[HSE06] CsSe4S5 (P-1, #2): computed band gap = 1.97 eV
[HSE06] LuIn3O6 (R-3): computed band gap = 3.41 eV
[DD-r2SCANH with spin-orbit coupling] WTeSe (P63mc, #186): computed band gap = 1.15 eV
[HSEsol] Ba12Zn12ZrSnS28 (I4/m): computed band gap = 2.52 eV
[PBE0] Y5AlSi6O21 (C2, #5): computed band gap = 7.35 eV
[HSE06] Li12PtMo5O24 (P1, #1): computed band gap = 2.79 eV
[DD-r2SCANH with spin-orbit coupling] CsGaTe2 (C2/c, #15): computed band gap = 2.69 eV
[HSE06] GeNb2Mo2S8 (Imm2, #44): computed band gap = 0.43 eV
[HSE06] Mg10Ni3O16 (Cm): computed band gap = 1.94 eV
[PBEsol] Sc3Ti2Ge3 (P63/mcm, #193): computed band gap = 0.00 eV
[G0W0 with spin-orbit coupling] Lu3ZnPO3F2 (R-3m, #166): computed band gap = 2.29 eV
[r2SCAN+rVV10] Ba(OH)I (Pnma): computed band gap = 4.71 eV